MnIr8 (I4/mmm), Ru substituting for Ir (next to 10 Ir and 2 Mn), 1 in 24
functional: DFT (PBEsol)
cell parameter a: 8.061 Å
c-axis length: 3.800 Å
average distance from the impurity site to the 12 nearest atoms: 2.671 Å
ΔV_atom/V_atom: -0.191 %

orthorhombic CdCa2O3 (Immm), (001) face, 10.0 Å thick
functional: r2SCAN+D3(BJ)
specific surface energy: 1.86 J/m²

hexagonal Hf2Sc3Sb3 (P6_3/mcm)
functional: DFT (PBEsol)
density of electronic states g(E) within roughly 0.4 eV on either side of the Fermi level: 0.626 states/eV per atom

monoclinic ThNa2K2O4 (C2/m), substitutional Rb on the K site, 1 of 6 replaced
functional: hybrid DFT (HSE06)
theoretical max. energy gap near E_F: 3.318 eV
theoretical highest occupied to lowest unoccupied eigenvalue gap: 3.318 eV

HfAs (R3m), neutral C interstitial, 28-atom cell
functional: DFT (r2SCAN)
density of electronic states g(E) within roughly 0.4 eV on either side of the Fermi level: 0.271 states/eV per atom

Na2HfI6, neutral Na vacancy in a sheet, 36-atom cell, from the pure elements
functional: DFT (r2SCAN)
formation energy E_f: 3.86 eV

orthorhombic PtNiHf4Si6 (Fmm2)
functional: PET-OMat-S (machine-learned potential)
isotropic aggregate V_S: 2.554 km s⁻¹
elastic-constant Debye temperature T_D: 336.7 K

monoclinic Ni4Hf3Ge2Si2 (C2/m), substitutional Ga on the Si site, 1 of 6 replaced
functional: DFT (r2SCAN)
density of electronic states g(E) within roughly 0.4 eV on either side of the Fermi level: 0.359 states/eV per atom

tetragonal InIrO4 (I4_1md), (110) face, 9.3 Å thick
functional: optB88-vdW
ionization potential: 6.32 eV

tetragonal TaHfScO6 (P4_2nm), (100) face, 7.2 Å thick
functional: hybrid DFT (HSE06)
specific surface energy: 1.26 J/m²

PdIn2 (I4/mcm), neutral Pd vacancy, 24-atom cell
functional: rSCAN
density of electronic states g(E) within roughly 0.4 eV on either side of the Fermi level: 0.416 states/eV per atom

orthorhombic AlIn4AsSb4 (Imm2), (100) face, 9.0 Å thick
functional: hybrid DFT (HSE06)
mean NN distance: 2.720 Å
distance between the top and bottom atomic planes of the slab: 7.727 Å
minimum distance between any two atoms: 2.611 Å

orthorhombic Ga5N2P2As (Imm2), (100) face, 3.6 Å thick
functional: DFT (PBEsol)
specific surface energy: 0.65 J/m²

Ga8Pd6Mg, film with its surfaces parallel to the (10-11) planes, thickness ≈ 12 Å, indices referred to the ordered cell, In substituted for the outermost Ga
functional: DFT (LDA)
WF: 4.39 eV

tetragonal SnAlGa5 (P4/mmm), neutral interstitial C, 28-atom host supercell, chemical potentials taken from the elemental phases
functional: DFT (LDA)
remark: doubtful: it includes the strain energy of another functional's geometry
formation energy E_f: 4.59 eV

tetragonal Al2Y4O (I4/mmm), (100) face, 6.8 Å thick
functional: hybrid DFT (HSE06)
WF: 2.85 eV

monoclinic Au4Ti (C2/m), substitutional Pb on the Au site, 1 of 24 replaced
functional: vdW-DF-cx
density of electronic states g(E) within roughly 0.4 eV on either side of the Fermi level: 0.753 states/eV per atom

tetragonal InPd2BaGe (P4/nmm), (100) face, 9.0 Å thick
functional: hybrid DFT (HSE06)
theoretical VBM–CBM gap: 0.00 eV

BaMgPtGe2 (I-4m2), (100) surface, 6.6 Å film
functional: hybrid DFT (HSE06)
density of electronic states g(E) within roughly 0.2 eV on either side of the Fermi level: 0.461 states/eV per atom

monoclinic Cu3Au8 (C2/m), neutral Cu monovacancy (next to 12 Au), 33-atom simulation cell, Cu-rich chemical potentials
functional: DFT (PBEsol)
formation energy E_f: 0.61 eV

tetragonal VNb7 (I4/mmm)
functional: DFT (PBEsol)
density of electronic states g(E) within roughly 0.4 eV on either side of the Fermi level: 1.427 states/eV per atom

InS (Pnnm), Zr substituting for In, 1 in 16
functional: DFT (PBEsol)
remark: doubtful
substitutional energy: -1.39 eV

trigonal GaAg2Mg6 (P-3m1), neutral Ga antisite on the Ag site, 36-atom host supercell, chemical potentials taken from the elemental phases
functional: DFT (PBEsol)
formation energy E_f: 0.30 eV

rhombohedral RhPdSe3 (R-3), (10-10) face, 3.7 Å thick
functional: DFT (r2SCAN)
specific surface energy: 0.43 J/m²

tetragonal Co2YBGe (I4mm), (100) face, 5.6 Å thick
functional: vdW-DF3-opt1
theoretical VBM–CBM gap: 0.00 eV

rhombohedral CrTi3Cu2S8 (R-3m)
functional: hybrid DFT (HSE06)
remark: not the ground state
density of electronic states g(E) within roughly 0.4 eV on either side of the Fermi level: 0.181 states/eV per atom
largest atomic spin magnetic moment: 2.917 Bohr magnetons

Zr3PtCu2Al3 (P31m), neutral Zr vacancy, 27-atom cell
functional: DFT (r2SCAN)
average outward movement of the atoms coordinating the defect site: -0.001 Å
max. displacement of host atoms: 0.053 Å

tetragonal TiZrBa2O6 (P4mm), substitutional Ta on the Zr site, 1 of 4 replaced
functional: DD-PBE0
theoretical highest occupied to lowest unoccupied eigenvalue gap: 0.000 eV

tetragonal Zn3YCa2 (P4/mmm)
functional: PET-OMAD-S (machine-learned potential)
lowest zone-center optical phonon frequency (negative if imaginary): 74.95 1/cm

LiO2Cl, free-standing 2D crystal
functional: MS2
ionization potential: 5.43 eV

tetragonal MoW8 (I4/mmm), (110) face, 20.0 Å thick
functional: SCAN+rVV10
density of electronic states g(E) within roughly 0.2 eV on either side of the Fermi level: 0.538 states/eV per atom

tetragonal AuNiPdTi (I-4m2)
functional: DFT (PBEsol)
formation energy from the elements: -0.50 eV per atom